Sc₃Se (scandium selenide) (Cmcm), (010)-oriented surface, outermost layer Se, subsurface 2 Sc by r²SCAN -> γ_surf 0.9 J/m²
BiZn₂VO₆ (bismuth zinc vanadium oxide) (P1̄), vanadium antisite on the Zn site, 2i site at (0.28, 0.39, 0.67) by r²SCAN with HSE06 band edges -> trap level Et − Ev (3+/2+) 1.78 eV, trap depth Ec − Et (3+/2+) 2.27 eV, trap level Et − Ev (2+/+) 2.31 eV, trap depth Ec − Et (2+/+) 1.73 eV, trap level Et − Ev (+/0) 3.09 eV, trap depth Ec − Et (+/0) 0.95 eV
Sr₅Si₂N₆ (110) surface (C2/c), outermost layer N, subsurface Sr, from the bulk band edges by HSE06 -> EA 0.2 eV
BiGaTeO6 (P312), Ga on Bi's site by r²SCAN with HSE06 band edges -> zero-phonon transition energy for hole capture by the q = -1 defect 2.74 eV, relaxation energy for hole capture in charge state -1 0.98 eV, average vibrational quantum for hole capture by a center of charge -1 60 meV, lower-bound estimate of the Huang–Rhys parameter S for hole trapping in charge state -1 16.3, classical nonradiative hole-trapping barrier (defect charge -1 before capture) 0.79 eV, free-to-bound emission peak (radiative hole capture, initial q = -1) 1.76 eV
gamma-gallium selenide (R3m), point defect V_Ga, 3a position with (x, y, z) = (0, 0, 0.1) by HSE06 (remark: further charges may be stable) -> emission FWHM at 300 K for hole capture in charge state -2 0.36 eV
Sr₃Ge₂B₆O₁₆ (001) surface (P1̄), outermost layer a half layer of O, subsurface GeO, a half layer of O and BO, from the bulk band edges by r²SCAN -> ionization energy 10.4 eV
Y₂CdCl₈ (yttrium cadmium chloride) (C2/m) by HSE06 -> calculated Eg (1L) 5.14 eV
Cu3Sb0.25Fe0.75S4 (I-42m), random alloy by r²SCAN -> cell volume per atom 18 A^3/atom
wurtzite boron nitride, point defect Si_N by r²SCAN with HSE06 band edges (remark: further charges may be stable) -> unpaired electron count at charge +1 2, unpaired electron count at charge 0 1, unpaired electron count at charge -1 0.00
alpha-yttrium fluorosulfide (P4/nmm), point defect V_S by r²SCAN with HSE06 band edges (remark: further charges may be stable) -> emission FWHM at 300 K for hole capture in charge state +1 0.52 eV
Tc2MnBe16 (R3m), neutral Mn vacancy, Mn-rich by r²SCAN -> defect formation energy 1.4 eV
MgSiAsP (010) surface (Cc), outermost layer As, subsurface Mg by r²SCAN -> empty surface state depth below EC 0.35 eV, directionally averaged tensile surface stress 1.0 N/m
C8H7KO2S (P21/c) by r²SCAN+rVV10 -> out-of-plane distance between a layer's outermost nuclei 15.10 angstrom, layer-to-layer distance in the crystal 14.76 angstrom, nearest atom-pair distance across the interlayer gap 2.32 angstrom
CuInSnSe₄ (copper indium tin selenide) (I4̄), (001)-oriented surface, outermost layer 2 Se, subsurface CuIn, from the bulk band edges by HSE06 -> ionization energy 5.9 eV
spinel CuIn₅S₈ (110) surface, outermost layer a half layer of In₂S₄, subsurface CuIn₃S₄ by r²SCAN -> shift of the outer In atoms toward the vacuum, relative to the slab midplane -0.39 angstrom
aluminum arsenide (AlAs), (100)-oriented surface, outermost layer a half layer of Al, subsurface As, from the bulk band edges by r²SCAN -> ionization energy 5.5 eV [measured: AlAs (F-43m): ionisation energy = 6 eV]
chalcopyrite GaAlAs₂, point defect V_As by r²SCAN with HSE06 band edges (remark: further charges may be stable) -> trap level Et − Ev (3+/+) 0.13 eV, trap depth Ec − Et (3+/+) 1.95 eV, trap level Et − Ev (+/-) 0.97 eV, trap depth Ec − Et (+/-) 1.11 eV, trap level Et − Ev (-/3-) 1.74 eV, trap depth Ec − Et (-/3-) 0.34 eV
HfZr₅C₆ (hafnium zirconium carbide) (C2/m), (131)-oriented surface, outermost layer HfZr₅C₆, subsurface HfZr₅C₆ by r²SCAN -> shift of the outer C atoms toward the vacuum, relative to the slab midplane -0.02 angstrom, shift of the outer Zr atoms toward the vacuum, relative to the slab midplane -0.08 angstrom, shift of the outer Hf atoms toward the vacuum, relative to the slab midplane -0.12 angstrom
Gd6MoO12 (R-3), (21-34) surface, ending in GdO2 over Gd4MoO8, from the bulk band edges by HSE06 -> ionization energy 6.1 eV
indium gallium zinc oxide (ZnInGaO₄) (R3m), point defect Li_Zn by r²SCAN with HSE06 band edges -> unpaired electron count at charge +2 1, unpaired electron count at charge +1 0.00, unpaired electron count at charge 0 1, unpaired electron count at charge -1 0.00
Ti3SnO8 (Immm), (011) surface, ending in 2 O over TiSn, from the bulk band edges by r²SCAN -> ionization energy 7.9 eV
thallium bismuth sulfide (TlBiS₂) (R3̄m), point defect V_Tl by r²SCAN+rVV10 with HSE06 band edges -> trap level Et − Ev (0/-) 0.00 eV, trap depth Ec − Et (0/-) 0.83 eV
BaLaAgSe2S (Cmcm), F on Se's site by DD-RSH-CAM -> trap level Et − Ev (+/0) 2.56 eV, trap depth Ec − Et (+/0) 0.05 eV, trap level Et − Ev (0/-) 2.58 eV, trap depth Ec − Et (0/-) 0.03 eV
SrCaSe₂ (strontium calcium selenide) (P4/nmm), point defect V_Sr, growth conditions most conducive to defect formation by r²SCAN+rVV10 with HSE06 band edges -> defect formation energy ΔHD,q (q = +2, EF = EV) 1.84 eV, defect formation energy ΔHD,q (q = -1, EF = EV) 2.99 eV, defect formation energy ΔHD,q (q = -2, EF = EV) 3.99 eV